symmetric tilt grain boundary (305)[010] of C11b-type WSi₂ by r2SCAN + Landauer transport (remark: this method missed its lab check on pure metals' clean boundaries; a lower structure may exist; sensitive to the cell, as the crystal has few channels; may not be converged) => AR 12.2 fΩ m², average reflection probability R 65.1 %, Landauer–Büttiker conductance per unit area 0.05335 ×10¹⁵ S/m²
the reaction Mo((CH3)3CN)2(N(CH3)2)2* → Mo((CH3)3CN)(N(CH3)2)2* + (CH3)3CN* on Mo(321) precovered with 1.8 (CH3)3CN per nm², 1.67 nm² cell by rev-vdW-DF2 (remark: this method missed its lab check on clean surfaces' barriers; it may split as it lands) => activation energy from the adsorbed reactant 0.63 eV
CH₃CH₂I* → CH₂CH₂I* + H* on acac-precovered Ir(111) (3.1 acac/nm²), 1.61 nm² cell, acac: acetylacetonate by harmonic transition-state theory on rev-vdW-DF2 (remark: this method missed its lab check on clean surfaces' barriers; the layer rearranges into a higher form than its reference, and a lower one may exist; an adsorbed state may be short-lived; the layer rearranges into a lower form than its reference; the layer has a lower arrangement that the search missed; the barrier may be too high, as the path starts above the reactants' lowest state; the search may have missed a lower arrangement of the layer) => log10 of the reverse rate coefficient in s⁻¹ per surface site at 300 °C, for unit coverages of the reacting species 1.3
Zn₂SnO₄ (P₄₁₂₂) doped with 1.5×10^21 cm^-3 W on Zn sites (6.25% substitution), neutral dopant in a periodic supercell, site coordinated by 6 O, undoped r2SCAN lattice parameters, site symmetry 2, without SOC by LAK on r2SCAN geometries (remark: the same calculation in HSE06 missed its lab check) => Fermi energy measured from the top of the valence band 3.668 eV, absorption-edge blueshift 1.389 eV, electron optical effective mass 0.482 m_0, unscreened plasma frequency 2.10 eV
β-Si₃N₄(0001) with 6.0 NH₂/nm² and 6.0 NH/nm², band of the antisymmetric N-H stretch of NH2 bonded to Hf and Si (one mode per cell) at the reacting site after the step N-Hf(NH2)(NMe2)2* + NH3 → N-Hf(NH2)2(NMe2)* + HNMe2 (earlier: Hf(NMe2)4 binds at N-H and loses NMe2 as HNMe2, then NH3 replaces the grafted group's NMe2 with NH2, releasing HNMe2), 1.5 nm² surface cell by rev-vdW-DF2 (remark: such values missed their lab check in r2SCAN+rVV10; the product may have lower forms) => vibrational frequency in the harmonic approximation 3430 cm^-1
Si, substitutional Se neighboring substitutional Te, global-minimum configuration found for each charge state by DFT-r2SCAN => charge-state transition level (+/2+) referenced to the VBM 0.42 eV, linear pressure coefficient of ε(+2/+1) − E_VBM -8 meV/GPa, pressure coefficient of the energy separation from the (+2/+1) level up to the CBM -10 meV/GPa
amorphous oxide with a metal composition of In:Ga:Zn = 1:4:1, Ga atom (bonded to 4 O; 3.83 Å from the defect) at interstitial H (charge -1; as a hydroxyl; nearest metals Ga at 2.3 Å, Ga at 2.5 Å, Ga at 2.5 Å, Ga at 2.9 Å and In at 3.3 Å) by DFT-r2SCAN (remark: such values missed their lab check; a learned potential made the glass; metals trap two of the electrons, and in HSE06 such forms are almost never as stable as charge +1; includes a lasting rearrangement of the glass) => nuclear quadrupole coupling constant C_Q of ⁷¹Ga 6.6 MHz, EFG tensor asymmetry 0.59
reaction [Ti(PO₄)(OH)₃(H₂O)]²⁻ + H₃PO₄ ⇌ [Ti(HPO₄)₂(OH)₂(H₂O)]²⁻ + H₂O in aqueous solution, ligand, in any protonation state: phosphate by r2SCAN-D4/SMD//B3LYP-D4 with 12 explicit outer waters (remark: not checked against measurements, and ωB97M-V/SMD's mean absolute error on binding constants is 2.5 log units) => log Keq at 25 °C 4.0
amorphous Ga-Zn oxide (Ga:Zn = 1:1), O atom (of a hydroxyl; neighbours Zn at 1.91 Å (which has 4 O), Zn at 1.99 Å (4 O), Ga at 2.35 Å (5 O); H at 0.993 Å; 0.99 Å from the defect) at interstitial H (charge +1; as a hydroxyl; nearest metals Zn at 2.2 Å, Zn at 2.5 Å, Ga at 2.7 Å, Zn at 2.7 Å and Ga at 2.8 Å) by r2SCAN with half a core hole (remark: such values missed their lab check; a learned potential made the glass; includes a lasting rearrangement of the glass) => shift in the O K-edge absorption threshold with respect to the same atom without the defect 1.64 eV, centre-of-gravity shift of the O K-edge absorption spectrum with respect to the same atom in the defect-free cell 1.04 eV
F-adsorbed ZrN(100) (θ = 7.2 F/nm², initially adsorbate-free surface), 0.84 nm² supercell by r2SCAN+rVV10 => work function Φ 6.22 eV, Φ(modified) − Φ(unmodified) 3.94 eV
amorphous oxide with a metal composition of In:Ga:Zn = 5:1:6, O atom (bonded to 2 In and 1 Zn; 3.92 Å from the defect) at an O vacancy holding two H (charge 0; as one H on metal and a hydroxyl; the missing O was bonded to 2 In and 1 Ga; nearest metals Ga at 1.9 Å, In at 2.3 Å, In at 2.5 Å, Zn at 3.2 Å and Zn at 3.8 Å) by DFT-r2SCAN (remark: such values missed their lab check; a learned potential made the glass; it may ionize in a larger cell; the sign means little, as η is near 1) => NQCC C_Q for ¹⁷O 4.68 MHz, EFG tensor asymmetry 0.91
monoclinic HfO₂ in P2₁/c, no. 14, substitutional Re on the Hf site, charge +2, spin 1/2, about C1 symmetry, nucleus: Re with 7 O at 1.86 to 2.20 Å, part of the defect and with the most spin by PBEsol on HSE06 geometries => spin density integrated over the atom's Voronoi cell 0.676 electrons
a free-standing (001) film of 6 cation layers cut from monoclinic (P21/c) Hf0.5Zr0.5O2, Hf and Zr in alternate planes, 2×1 cell, bare, doped with 2 In for Hf and 1 O vacancy per 53 Å² cell, dopants in the second cation layer at the face with the lower vacuum level before doping by r2SCAN on r2SCAN+rVV10 geometries (remark: not checked against measurements; includes a lasting rearrangement of the host) => doping energy per In atom, bixbyite In₂O₃ source and m-HfO₂ sink 0.697 eV per In, doping-induced change in the vacuum-level step (face with the higher undoped vacuum level minus face with the lower) -0.36 eV
AlAs in F-43m, no. 216, primary knock-on aluminum atom, one simulation of a primary knock-on atom with 4 bonds to arsenic, 0 K cell of 144 atoms, launched with 24.8 eV roughly 3° off [111] and 3° from head-on toward a bonded neighbor, launch line passing 0.1 Å from the arsenic atom 2.5 Å ahead by r2SCAN molecular dynamics => E_pot(t = 409.22 fs) − E_pot(perfect crystal) 16.19 eV, E_pot(t = 608.88 fs) − E_pot(perfect crystal) 15.67 eV
the aqueous oxidation of the In-Sb bond of InCl2(H2O)-SbH2 (a cluster model of InSb) by Br2, 3 further explicit waters, etchant at 1 mol/L, multistep oxidation by ωB97M-V/C-PCM//B3LYP-D4 (remark: this method missed its lab check; the vibrations don't confirm a saddle; includes the metal's uptake of water; the metal may hold too few waters) => ΔG(isolated reactants → transition state 2) for cleavage of the In–Sb bond at 25 °C -146.7 kJ/mol
4H-SiC, substitutional Ga on the Si site neighboring substitutional Mg on the Si site, 4H polytype, charge 0, spin 3/2, on the hexagonal site of Si and the quasi-cubic site of Si, about Cs symmetry, nucleus: C with 2 Si at 1.82 Å, 1 Ga at 1.99 Å and 1 Mg at 2.08 Å, with the most spin by r2SCAN on HSE06 geometries => spin density integrated over the atom's Voronoi cell 0.538 electrons
amorphous oxide with a metal composition of In:Ga:Zn = 2:1:2, O atom (neighbours Ga at 1.85 Å (which has 4 O), Ga at 1.85 Å (4 O), In at 2.31 Å (5 O); 2.44 Å from the defect) at an O vacancy (charge 0; the missing O was bonded to 2 In and 2 Ga; nearest metals In at 1.9 Å, Ga at 2.1 Å, Ga at 2.2 Å, In at 2.4 Å and Zn at 2.9 Å) by LAK on r2SCAN geometries (remark: such values missed their lab check; a learned potential made the glass; it may ionize in a larger cell) => NQCC C_Q for ¹⁷O 4.89 MHz, EFG tensor asymmetry 0.52
Si₀.₅Ge₀.₅(100) with 13.1 O atoms per nm² adsorbed onto its 2×1 phase of doubly Cl-occupied dimers (one Cl on each atom), removal of one surface atom as GeCl2(g), 1.23 nm² supercell by r2SCAN+rVV10 (remark: not checked against measurements; a rebuilt layer, which a real surface needn't reach; an upper bound; one random arrangement of the alloy) => energy required for removal at the least strongly held site found, any ligands being taken from the surface 2.17 eV
clean, OH-free siloxane surface of α-quartz SiO₂(0001), reaction ZrCp(NMe2)3 → Zr(C5H5)(NMe2)2* + NMe2* (dissociative adsorption), cell area 1.44 nm² by r2SCAN+rVV10 (remark: this method missed its lab check on barriers; another bond may react more easily; may be largely strain; the saddle may be that of another motion) => reverse activation barrier from an intermediate 0.08 eV
single Ag adatom at a densely packed step edge of Nb(110) by transition-state theory on PBEsol (remark: the same calculation in r2SCAN+rVV10 missed its lab check on barriers; the prefactor is assumed, and may be tenfold off) => step-down rate per path via exchange with a step-edge atom at 25 °C 4.4e-06 s⁻¹, step-down rate per path via exchange with a step-edge atom at 100 °C 0.014 s⁻¹, step-down rate per path via exchange with a step-edge atom at 250 °C 130 s⁻¹, step-down rate per path via exchange with a step-edge atom at 400 °C 21000 s⁻¹
hydrogenated amorphous silicon carbonitride (SiCN:H) with 21% H (modelled as Si46N32C26H28), reaction Si-H + H2 → Si-H + H2 of one molecule with one Si-H bond, mean over 3 typical bonds by PBE0-D3(BJ) on r2SCAN+rVV10 geometries (remark: the same calculation in r2SCAN+rVV10 missed its lab check on reaction energies; the glass is a bond-switching model; this glass's gap and easiest reactions may be those of defects; an exchange, so it measures only a rearrangement of the glass) => net reaction energy (zero at infinitely separated molecule and glass, byproduct evolved as free gas, exothermic negative) 0.00 eV
Os in P63/mmc, C migration by the interstitial mechanism, in the slowest direction, within the (001) plane by RPBE + harmonic transition-state theory on rescaled r2SCAN geometries and vibrations (remark: the same calculation in r2SCAN missed its lab check on diffusivities) => log₁₀[D(100 °C)/(m² s⁻¹)] -27.5, log₁₀[D(400 °C)/(m² s⁻¹)] -18.0, log₁₀[D(800 °C)/(m² s⁻¹)] -13.5, activation energy for diffusion from the Arrhenius slope at 400 °C 1.58 eV, log₁₀[D₀/(m² s⁻¹)] at 400 °C -6.1
hydroxylated wurtzite ZnO(0001) (5.6 bridging OH/nm²), F atom (bonded to Zn of the surface) of intact adsorbed ClF3, surface coverage 0.92 nm⁻² by r2SCAN ΔSCF on r2SCAN+rVV10 geometries (remark: its lab check passed, but had no case like this; the slab has an unscreened polarization field; partly dissociated, with a bond stretched by over 18%; the slab's own field lowers the top's lines by roughly 0.2 eV against the substrate's; at best metastable, as a reacted form is lower; a bond of the surface opens) => EB(F 1s) (adsorbate-free surface E_vac = 0, calibrated to one experimental line) 686.94 eV
gaseous PH2(hmds), name: (bis(trimethylsilyl)amino)phosphine by binary-encounter-Bethe (BEB) theory on Hartree-Fock orbitals with an ωB97M-V threshold (remark: not checked against measurements) => total ionization cross section at an incident electron energy of 10 eV 0.283 Å², total ionization cross section at an incident electron energy of 12 eV 1.10 Å², total ionization cross section at an incident electron energy of 15 eV 3.52 Å², total ionization cross section at an incident electron energy of 20 eV 10.4 Å², total ionization cross section at an incident electron energy of 30 eV 20.2 Å², total ionization cross section at an incident electron energy of 50 eV 27.9 Å²
amorphous In₂O₃ (a-In₂O₃), In atom (neighbours O at 2.01, 2.10, 2.15, 2.22 and 2.51 Å; nearest metal In at 3.15 Å; 2.44 Å from the defect) at an O vacancy (charge +2; the missing O was bonded to 3 In; nearest metals In at 2.1 Å, In at 2.2 Å, In at 2.4 Å, In at 2.8 Å and In at 3.3 Å) by HSE06 on r2SCAN geometries (remark: such values missed their lab check, which had only other elements; a learned potential made the glass) => ¹¹⁵In quadrupolar coupling constant C_Q -361 MHz, EFG tensor asymmetry 0.68
amorphous oxide with a metal composition of In:Ga:Zn = 4:2:3, Ga atom (bonded to 4 O; 2.50 Å from the defect) at an O vacancy with one H 2.7 Å away (charge -1; as H on metal; the missing O was bonded to 1 In, 1 Ga and 1 Zn; the metals nearest to the vacant site are Zn at 1.8 Å, In at 1.8 Å, In at 2.8 Å, In at 2.9 Å and Ga at 3.1 Å) by DFT-r2SCAN (remark: such values missed their lab check; a learned potential made the glass; metals trap two of the electrons, and in HSE06 such forms are almost never as stable as charge +1; the sign means little, as η is near 1) => nuclear quadrupole coupling constant C_Q of ⁷¹Ga 14.8 MHz, EFG tensor asymmetry 0.91
diamond (C), substitutional Ge neighboring substitutional O, charge -1, spin 1/2, about C1 symmetry, nucleus: C with 3 C at 1.47 to 1.55 Å and 1 Ge at 2.24 Å, 2.94 Å from the atom with the most spin by DFT-HSE06 => A(¹³C) principal value (smallest in magnitude) 25.1 MHz, intermediate-magnitude principal value of the ¹³C hyperfine tensor 25.5 MHz, largest-magnitude principal value of the ¹³C hyperfine tensor 40.0 MHz, core contribution to A_iso(¹³C) -4.82 MHz
Ru(0001), with a quarter layer of O in hcp hollows (2×2), surface O atom (bonded to 2 Ru, and to Si of the adsorbate; 0.5 Å above the adsorbate-free surface's top heavy atom) beside intact adsorbed SiF2, coverage 0.99 per nm² by r2SCAN on r2SCAN+rVV10 geometries (remark: a bond of the surface opens) => ground-state Bader charge of O -1.28 e, final-state Bader charge of O, including the core-hole charge -0.86 e
amorphous Ga-Zn oxide (Ga:Zn = 5:1), Ga atom (bonded to 4 O; to 5 O without the defect; 3.45 Å from the defect) at interstitial H (charge +1; as a hydroxyl; nearest metals Ga at 2.3 Å, Zn at 2.4 Å, Zn at 2.8 Å, Ga at 3.0 Å and Ga at 3.3 Å) by DFT-r2SCAN (remark: such values missed their lab check; a learned potential made the glass) => nuclear quadrupole coupling constant C_Q of ⁷¹Ga 31.1 MHz, EFG tensor asymmetry 0.63
H_i defect in amorphous In-Ga oxide, cation ratio In:Ga = 2:1, 180-atom supercell, sample 5, EF at the CBM, referenced to ½H₂ by HSE06 (relaxed in HSE06) (remark: a learned potential made the glass; not checked against measurements) => formation energy of a hydroxyl with two nearby trapped electrons at the most stable site in charge state -1 0.53 eV
tetragonal P42/nmc HfO₂ with Ho substituting 12.5% of the cation sites and charge-compensating vacancies on 3.12% of the O sites, no applied stress, one SQS realization with cell contents Hf₂₈Ho₄O₆₂ by r2SCAN+rVV10 (remark: this method missed its lab check; the tetragonal cell is distorted, and is tetragonal only on average; the cell is held, and may deform if free) => mean static dielectric constant at fixed strain 32.7, smallest principal static relative permittivity, strain-clamped 28.9, median principal value of the static relative permittivity tensor, constant strain 31.8, maximum principal value of the clamped static dielectric tensor (constant strain) 37.5
plasma-free ALD of Cu onto Cu(111) from [Cu{MeC(NMe)2}]2 and B₂H₆, dosed in that order, doses: 10 Pa for 2 s then 100 Pa for 10 s, with 5 s purges, Me-amd: N,N'-dimethylacetamidinate by a mean-field microkinetic model on optB88-vdW//rev-vdW-DF2 (worse than guessing on published processes) (remark: this model missed its lab check; the precursor already loosens a ligand as it lands; the model has no sink for the precursor's carbon, so any that stays limits growth; self-limited growth) => net growth per cycle (GPC) of Cu at 100 °C 3.2 atoms/nm²